DFT results

At the HSEsol level, TiWCoPt (Pmmm) shows a cell volume per atom of 14 Å³ per atom.
At the r²SCAN+D3(BJ) level, NaBaSF (P4/nmm) shows a static dielectric constant κ of 10.
According to r²SCAN+D3(BJ), NbBTe (R-3m) has a cell volume per atom of 17 Å³ per atom.
At the optB88-vdW level, ScRuCo2C (P4/mmm) (-2% biaxial strain in the (001) plane) shows a cell volume per atom of 12 Å³ per atom.
According to DFT (r2SCAN), CaBi2O6 (P-31m) (+1% isotropic strain within the (0001) plane) has a cell volume per atom of 15 Å³ per atom.
At the AM05 level, ordered CaTe0.25Se0.75 (Pm-3m) shows a cell volume per atom of 27 Å³ per atom.
At the EAM (force field) level, Ni7Al (I4/mmm) (+0.75% biaxial strain in the (100) plane) shows a total energy per atom referenced to zero strain of 0.618 meV atom⁻¹ and an average in-plane stress (tensile positive) of 1.178 GPa.
Experiment gives CaO (cubic, Fm-3m) at ambient pressure a refractive index of 1.83 (at 589 nm, light microscopy). Experiment gives CaO (rocksalt, Fm-3m) at ambient pressure an electronic permittivity of 3.33. At the DFT (r2SCAN) level, CaO (under 8 GPa) shows a direction-averaged optical dielectric constant of 3.556, a directionally averaged long-wavelength refractive index of 1.886 and a birefringence Δn (ne − no) of 0.000.
At the rVV10 level, CoTeI (Pmmn) shows a density of states within about 0.2 eV of the Fermi energy of 0.530 states/eV per atom, a polycrystalline shear modulus in the Voigt-Reuss-Hill approximation of 20.99 GPa, a Hill-averaged Young's modulus of 51.90 GPa and a Poisson's ratio (Hill) of 0.236.
According to DFT-LDA, LaAlSn (P-6m2) has a cell volume per atom of 25 Å³ per atom.
At the MACE-MPA-0 (machine-learned potential) level, Ga2In5As2Sb5 (R3m) (remark: without LO-TO splitting) shows a highest optical phonon frequency at Γ of 221 cm^-1.
At the optB86b-vdW level, SrTa2S4O2 (C2) (remark: doubtful: the cell and its end members may not have kept one structure) shows a formation energy referenced to the P-31m phases of SrTa2O6 and SrTa2S6 of -9.222 meV atom⁻¹.
At the HSE06+D3(BJ) level, TaVCSe2 (P3m1) shows a cell volume per atom of 15 Å³ per atom.
At the DFT-LDA level, ordered In0.8Al0.2As (I-4m2) shows a heat of formation of -0.2 eV atom⁻¹.
According to MACE-MPA-0 (machine-learned potential), TiCo2Ge (Fm-3m) (using the TiCo2Si cell parameters) has a softest optical mode frequency at q = 0 (negative if unstable) of 215.2 cm^-1.
According to hybrid DFT (HSE06), Cu3Ag3Al2 (P-62m) has a calculated bandgap energy of 0.0 eV.
According to hybrid DFT (HSE06), ordered Ba2Zn0.5Cd0.5 (Cmmm) (under biaxial strain of -4.5% in the (001) plane, other dimensions fixed) (remark: without LO-TO splitting) has a highest optical phonon frequency at Γ of 109 cm^-1.
According to B3PW91, Al3PAsSb (P3m1) (+2.4% isotropic strain within the (11-20) plane) has a calculated bandgap energy of 1.4 eV.
According to DFT (r2SCAN), CsBiO2 (C2/c) has a direction-averaged optical dielectric constant of 3.616 and a directionally averaged long-wavelength refractive index of 1.902.
At the vdW-DF-cx level, InGaAlSb3 (Cm) (remark: doubtful: it includes the strain energy of another functional's geometry) shows a heat of formation of -0.1 eV atom⁻¹.
According to HISS, Cu2SiTe3 (Cmc2_1) has a calculated bandgap energy of 1.0 eV.
According to DFT (PBEsol), La2LuAlO6 (P2_1/c) (remark: doubtful: two programs disagree under PBEsol) has an electron effective mass of 2.61 m_0.
At the WC level, Sc2In2AlN5 (R3m) shows a calculated bandgap energy of 1.7 eV.
At the DFT (PBEsol) level, SrMoF6 (P312) shows a cell volume per atom of 17 Å³ per atom.
At the r²SCAN+SOC level, MgLa2Zn3Al4 (P-4m2) shows a density of states within about 0.2 eV of the Fermi energy of 0.293 states/eV per atom.
According to MACE-MPA-0 (machine-learned potential), HfPdAuGa (F-43m) has a softest optical mode frequency at q = 0 (negative if unstable) of 83.20 cm^-1.
According to OFR2, RhPt (Pmmn) has a cell volume per atom of 14 Å³ per atom.
At the SevenNet-l3i5+D3(BJ) (machine-learned potential) level, 2H-WSe2 (P6_3/mmc) ([1-100], [11-20] shear strain component = +4.5%) shows a total energy per atom referenced to zero strain of 5.280 meV atom⁻¹ and a shearing stress (τ) of 1.876 GPa.
According to MGGAC, Be2HgZnS4 (P3m1) has an electron effective mass of 0.38 m_0.
At the DFT (r2SCAN) level, Li2Al (Cmcm) shows a cell volume per atom of 17 Å³ per atom.
At the PBEsol+D3(BJ) level, Ag2ZnGeTe4 (I-42m) (remark: doubtful: it includes the strain energy of another functional's geometry) shows a heat of formation of 0.0 eV atom⁻¹.
At the DFT (r2SCAN) level, AuB (P4/nmm) (using the IrB cell parameters) shows a mean nearest-neighbor separation of 2.113 Å and an avg. NN distance at the Au site (4 neighbors) of 2.204 Å.